At the DFT-HSE06 level, Ga vacancy near the pseudomorphic Al0.25Ga0.75N/GaN(0001) interface (3.6 Å into the GaN from interface 1, the Ga face, (0001), of GaN against Al0.25Ga0.75N, at a site bonded to 4 N, Fermi level at the VBM of GaN, against α-Ga) (remark: one site in one model; the defect moves or rebonds away from this site; includes a wider rearrangement of the stack; a hybrid's energy for a metal is a doubtful reference; not checked against measurements) shows a formation energy, charge state +4 of 5.11 eV.